Computed values

## InSnSe2 (I4mm, no. 107)
r2SCAN+rVV10 results
mean Bader atomic volume of indium: 21.6 Å3
mean Bader atomic volume of tin: 23.2 Å3
mean Bader atomic volume of selenium: 29.0 Å3

## C13H14N2O3 (P-1)
r2SCAN+rVV10 results
mean Bader atomic volume of carbon: 9.1 Å3
mean Bader atomic volume of hydrogen: 6.1 Å3
mean Bader atomic volume of oxygen: 15.1 Å3
mean Bader atomic volume of nitrogen: 17.6 Å3

## TlCrO4F (C2/m, no. 12)
DFT (r2SCAN) results
mean Bader atomic volume of thallium: 15.5 Å3
mean Bader atomic volume of chromium: 7.4 Å3
mean Bader atomic volume of oxygen: 17.9 Å3
mean Bader atomic volume of fluorine: 16.9 Å3

## CuGaCl4 (Pna2_1, no. 33)
DFT (r2SCAN) results
mean Bader atomic volume of copper: 14.8 Å3
mean Bader atomic volume of gallium: 11.0 Å3
mean Bader atomic volume of chlorine: 31.4 Å3

## LiBa4Bi3O12 (Im-3m, no. 229)
DFT (r2SCAN) results
mean Bader atomic volume of lithium: 3.5 Å3
mean Bader atomic volume of barium: 23.4 Å3
mean Bader atomic volume of bismuth: 11.9 Å3
mean Bader atomic volume of oxygen: 14.5 Å3

## C14H12N4O3S (P2_1, no. 4)
r2SCAN+rVV10 results
mean Bader atomic volume of carbon: 9.5 Å3
mean Bader atomic volume of hydrogen: 5.8 Å3
mean Bader atomic volume of oxygen: 15.8 Å3
mean Bader atomic volume of nitrogen: 13.2 Å3
mean Bader atomic volume of sulfur: 14.8 Å3

## Ca6Se5 (C2/m, no. 12)
r2SCAN+rVV10 results
mean Bader atomic volume of calcium: 15.5 Å3
mean Bader atomic volume of selenium: 38.4 Å3

## IrAsS (Pmn2_1, no. 31)
DFT (r2SCAN) results
mean Bader atomic volume of iridium: 17.4 Å3
mean Bader atomic volume of arsenic: 16.1 Å3
mean Bader atomic volume of sulfur: 17.3 Å3